Calculated properties

r2SCAN meta-GGA predicts that Sc2ZnSb [Amm2] has a mean net atomic charge of Sc from Bader analysis of 1.46 e, a mean net atomic charge of Zn from Bader analysis of -1.21 e and a mean net atomic charge of Sb from Bader analysis of -1.71 e.
r2SCAN+rVV10 gives Sc2BiSb [P63/mmc] a mean net atomic charge of Sc from Bader analysis of 1.56 e, a mean net atomic charge of Bi from Bader analysis of -1.47 e and a mean net atomic charge of Sb from Bader analysis of -1.65 e.
r2SCAN meta-GGA gives Ca3RhIn3Sn2 [P-62m] a mean net atomic charge of Ca from Bader analysis of 1.36 e, a mean net atomic charge of Rh from Bader analysis of -1.25 e, a mean net atomic charge of In from Bader analysis of -0.08 e and a mean net atomic charge of Sn from Bader analysis of -1.30 e.
r2SCAN+rVV10 predicts that K2Hg2CdSe4 [C2/m] has a mean net atomic charge of K from Bader analysis of 0.82 e, a mean net atomic charge of Hg from Bader analysis of 0.35 e, a mean net atomic charge of Cd from Bader analysis of 0.86 e and a mean net atomic charge of Se from Bader analysis of -0.80 e.
r2SCAN meta-GGA predicts that Pb2CdPtO6 [Cmmm] has a mean net atomic charge of Pb from Bader analysis of 2.05 e, a mean net atomic charge of Cd from Bader analysis of 1.34 e, a mean net atomic charge of Pt from Bader analysis of 1.01 e and a mean net atomic charge of O from Bader analysis of -1.07 e.
r2SCAN+rVV10 predicts that Sc3Te3Se [I4132] has a mean net atomic charge of Sc from Bader analysis of 1.65 e, a mean net atomic charge of Te from Bader analysis of -1.15 e and a mean net atomic charge of Se from Bader analysis of -1.50 e.
r2SCAN+rVV10 predicts that C8H12I2N4Se2 [P-1] has a mean net atomic charge of C from Bader analysis of 0.51 e, a mean net atomic charge of H from Bader analysis of 0.17 e, a mean net atomic charge of N from Bader analysis of -1.33 e, a mean net atomic charge of Se from Bader analysis of 0.24 e and a mean net atomic charge of I from Bader analysis of -0.64 e.
r2SCAN meta-GGA gives Mg5PdCu4 [P4/mmm] a mean net atomic charge of Mg from Bader analysis of 1.56 e, a mean net atomic charge of Pd from Bader analysis of -1.73 e and a mean net atomic charge of Cu from Bader analysis of -1.52 e.
r2SCAN+U+rVV10 predicts that TlAgFeBr4 [I-4] has a mean net atomic charge of Tl from Bader analysis of 0.70 e, a mean net atomic charge of Ag from Bader analysis of 0.48 e, a mean net atomic charge of Fe from Bader analysis of 1.21 e and a mean net atomic charge of Br from Bader analysis of -0.60 e.
r2SCAN+rVV10 predicts that C11H9F3RuS [P-1] has a mean net atomic charge of Ru from Bader analysis of 0.66 e, a mean net atomic charge of C from Bader analysis of 0.03 e, a mean net atomic charge of H from Bader analysis of 0.09 e, a mean net atomic charge of S from Bader analysis of 0.21 e and a mean net atomic charge of F from Bader analysis of -0.68 e.
r2SCAN+rVV10 gives C3H7NO4 [Pna21] a mean net atomic charge of C from Bader analysis of 0.43 e, a mean net atomic charge of H from Bader analysis of 0.24 e, a mean net atomic charge of O from Bader analysis of -0.85 e and a mean net atomic charge of N from Bader analysis of 0.44 e.
r2SCAN meta-GGA gives Sc2MgMn [P4/mmm] a mean net atomic charge of Sc from Bader analysis of 1.13 e, a mean net atomic charge of Mg from Bader analysis of -0.15 e and a mean net atomic charge of Mn from Bader analysis of -2.12 e.
r2SCAN meta-GGA gives SrAgGa [P-6m2] a mean net atomic charge of Sr from Bader analysis of 1.38 e, a mean net atomic charge of Ag from Bader analysis of -0.82 e and a mean net atomic charge of Ga from Bader analysis of -0.55 e.
r2SCAN meta-GGA predicts that Ti4Co2Pt3 [P-3m1] has a mean net atomic charge of Ti from Bader analysis of 1.48 e, a mean net atomic charge of Co from Bader analysis of -0.38 e and a mean net atomic charge of Pt from Bader analysis of -1.72 e.
r2SCAN+rVV10 predicts that Sr8ZnBi5 [I-4] has a mean net atomic charge of Sr from Bader analysis of 1.34 e, a mean net atomic charge of Zn from Bader analysis of -0.97 e and a mean net atomic charge of Bi from Bader analysis of -1.96 e.
r2SCAN+rVV10 predicts that RhBi4 [Ia-3d] has a mean net atomic charge of Rh from Bader analysis of -0.65 e and a mean net atomic charge of Bi from Bader analysis of 0.16 e.
r2SCAN meta-GGA gives BaCa2MoN4 [Pmn21] a mean net atomic charge of Ba from Bader analysis of 1.41 e, a mean net atomic charge of Ca from Bader analysis of 1.49 e, a mean net atomic charge of Mo from Bader analysis of 2.17 e and a mean net atomic charge of N from Bader analysis of -1.64 e.
r2SCAN+rVV10 predicts that α-Cs3Sb2Cl9 [P-3m1] has a mean net atomic charge of Cs from Bader analysis of 0.89 e, a mean net atomic charge of Sb from Bader analysis of 1.67 e and a mean net atomic charge of Cl from Bader analysis of -0.67 e.
r2SCAN meta-GGA predicts that Cs3Rh2F9 [P63/mmc] has a mean net atomic charge of Cs from Bader analysis of 0.94 e, a mean net atomic charge of Rh from Bader analysis of 1.59 e and a mean net atomic charge of F from Bader analysis of -0.67 e.
r2SCAN meta-GGA predicts that Sr5Mg4Ga [P4/mmm] has a mean net atomic charge of Sr from Bader analysis of 1.16 e, a mean net atomic charge of Mg from Bader analysis of -1.06 e and a mean net atomic charge of Ga from Bader analysis of -1.58 e.
r2SCAN meta-GGA gives Sc3CuAl [Cmcm] a mean net atomic charge of Sc from Bader analysis of 1.16 e, a mean net atomic charge of Cu from Bader analysis of -1.47 e and a mean net atomic charge of Al from Bader analysis of -1.71 e.
r2SCAN meta-GGA predicts that ScFe4Al [F-43m] has a mean net atomic charge of Sc from Bader analysis of 1.49 e, a mean net atomic charge of Fe from Bader analysis of -0.53 e and a mean net atomic charge of Al from Bader analysis of 0.64 e.
r2SCAN+rVV10 gives CdIn6Br8 [R-3] a mean net atomic charge of Cd from Bader analysis of 1.07 e, a mean net atomic charge of In from Bader analysis of 0.72 e and a mean net atomic charge of Br from Bader analysis of -0.67 e.
r2SCAN meta-GGA gives La6MnSn2S14 [P3] a mean net atomic charge of La from Bader analysis of 1.96 e, a mean net atomic charge of Mn from Bader analysis of 1.23 e, a mean net atomic charge of Sn from Bader analysis of 1.60 e and a mean net atomic charge of S from Bader analysis of -1.15 e.
r2SCAN+rVV10 predicts that K2CaCl4 [Pbam] has a mean net atomic charge of K from Bader analysis of 0.86 e, a mean net atomic charge of Ca from Bader analysis of 1.60 e and a mean net atomic charge of Cl from Bader analysis of -0.83 e.
r2SCAN meta-GGA predicts that Hf3Cu4Si4 [Immm] has a mean net atomic charge of Hf from Bader analysis of 1.58 e, a mean net atomic charge of Cu from Bader analysis of -0.42 e and a mean net atomic charge of Si from Bader analysis of -0.76 e.
r2SCAN meta-GGA gives Na2BiF6 [P42/mnm] a mean net atomic charge of Na from Bader analysis of 0.91 e, a mean net atomic charge of Bi from Bader analysis of 2.55 e and a mean net atomic charge of F from Bader analysis of -0.73 e.
r2SCAN meta-GGA gives Ba2AuSn3 [Fmmm] a mean net atomic charge of Ba from Bader analysis of 1.31 e, a mean net atomic charge of Au from Bader analysis of -1.02 e and a mean net atomic charge of Sn from Bader analysis of -0.53 e.
r2SCAN meta-GGA predicts that Bi2RuO6 [P42/mnm] has a mean net atomic charge of Bi from Bader analysis of 2.16 e, a mean net atomic charge of Ru from Bader analysis of 2.10 e and a mean net atomic charge of O from Bader analysis of -1.07 e.
r2SCAN+U predicts that La2ZnMnO6 [C2/m] has a mean net atomic charge of La from Bader analysis of 2.16 e, a mean net atomic charge of Zn from Bader analysis of 1.39 e, a mean net atomic charge of Mn from Bader analysis of 1.98 e and a mean net atomic charge of O from Bader analysis of -1.28 e.
r2SCAN meta-GGA predicts that LiVTe2 [C2/m] has a mean net atomic charge of Li from Bader analysis of 0.89 e, a mean net atomic charge of V from Bader analysis of 1.18 e and a mean net atomic charge of Te from Bader analysis of -1.04 e.
r2SCAN meta-GGA gives Pt3AuO6 [Cmmm] a mean net atomic charge of Pt from Bader analysis of 1.42 e, a mean net atomic charge of Au from Bader analysis of 0.92 e and a mean net atomic charge of O from Bader analysis of -0.86 e.